[DFT (LDA)] Cu₂AgSb (F4̄3m, #216), at 4 GPa: average volume per atom = 15.1 Å^3/atom
[DFT-r2SCAN] vanadium disulfide (VS₂) (Pbcn, #60): near-Fermi-level density of states (DOS, window half-width ≈ 0.4 eV) = 0.619 states/eV per atom